Simulation summary

At the MS1 level, P substituting for O (P_O) (3-fold site) in a sheet of O3PdSe (1 out of 18) (remark: doubtful) shows an ionization potential of 5.04 eV. At the PBEsol level, Br3CsPd [C2/c] shows a volume of 33.9 Å³ per atom. According to r2SCAN, the (110) MnTa surface [Pm-3m] (slab thickness = 6.4 Å) has a surface energy of 2.94 J/m². At the HISS level, the (110) CrMnV2 surface [Fm-3m] (slab thickness = 8.1 Å) shows a calculated band gap of 0.00 eV. According to r2SCAN, In substituting for Pb in La3PbC [R-3m] (1 in 7) has a lattice constant a of 7.415 Å, a lattice constant c of 9.080 Å, a mean distance from the doped site to its 12 nearest neighbours of 3.694 Å and a change in volume per atom of 0.157 %. At the r2SCAN level, a neutral Hf vacancy (V_Hf) in CHfSbZr [P63mc] (cell size N_atoms = 32) shows a density of states within about 0.4 eV of the Fermi level of 0.447 states/eV per atom. At the HISS level, CoO3Te [Pnma] (remark: not the ground state) shows a calculated band gap of 4.61 eV. According to HSE06, Sb substituting for As in RuAsTe [P-1] (1 in 12) has a calculated widest gap near the Fermi level of 1.671 eV and a calculated gap between filled and empty levels of 1.671 eV. At the r2SCAN level, the (110) surface of AuAgIn [I4mm] (11.2 Å film) shows a density of states within about 0.2 eV of the Fermi level of 0.233 states/eV per atom. At the PBEsol level, the (001) Al8CoCu2 surface [C2/m] (slab thickness = 5.0 Å) shows a surface energy of 1.21 J/m². According to r2SCAN, a neutral Sn vacancy (V_Sn) (next to 4 Au and 2 Cu) in Au2Cu3InSn6 [Cm] (cell size N_atoms = 36) has a mean outward shift of the defect site's first shell of neighbours of 0.109 Å and a largest shift of a host atom of 0.268 Å. According to SCAN+rVV10, Ge substituting for O (4-fold site) in perovskite YGaO3 [Pnma] (1 in 24) (remark: doubtful: it includes the strain energy of another functional's geometry) has a substitution energy of 10.56 eV. At the r2SCAN level, P2Pb3Se6 [P-3] shows a bulk modulus of 37 GPa. At the LDA level, the (100) Al2Se4Te surface [I4/m] (slab thickness = 11.2 Å) shows an ionization potential of 5.78 eV. At the PBEsol level, a neutral Ni-on-Y antisite (14-fold site) in Y5Ni2Bi [Fmmm] (32-atom cell) shows a density of states within about 0.4 eV of the Fermi level of 0.976 states/eV per atom. At the HSE06 level, Li substituting for In (Li_In) in h-InO3Y (1 out of 6) shows a substitution energy of 3.82 eV. At the HSE06 level, a neutral O vacancy (V_O) (site 3 of 4) in CdO7Zn6 [C2] (cell size N_atoms = 28) shows a calculated widest gap near the Fermi level of 2.270 eV and a calculated gap between filled and empty levels of 2.270 eV. According to PBEsol, Sn substituting for Co (Sn_Co) in AlCoMn2 [F-43m] (1 out of 8) (remark: doubtful) has a net spin moment of the cell of 17 μB and a largest spin moment on one atom of 2.518 μB. At the r2SCAN level, GaO4Sb [C2/m] shows a volume of 12.4 Å³ per atom. According to PBEsol+D3(BJ), the (11-20) Br6GeRbSb surface [P312] (slab thickness = 3.6 Å) (remark: doubtful: it includes the strain energy of another functional's geometry) has a surface energy of 0.31 J/m². At the r2SCAN level, a (10-10) film of MgIr2Sn2 (about 12 Å thick (on the ordered crystal's own axes), with Co for the outermost Ir) shows a density of states within about 0.2 eV of the Fermi level of 0.471 states/eV per atom, a spin polarisation near the Fermi level of -10.67 % and a largest spin moment on one atom of 1.686 μB. According to HSE03, the neutral Zr self-interstitial (Zr_i) in HfS6TaZr [P312] (cell size N_atoms = 27) has a density of states within about 0.4 eV of the Fermi level of 0.342 states/eV per atom. According to HSE06, CaO5PbTi [P-1] has a calculated band gap of 2.65 eV. At the r2SCAN level, Ca substituting for Ti (Ca_Ti) in C54 Si2Ti (1 out of 12) shows a substitution energy of 3.66 eV.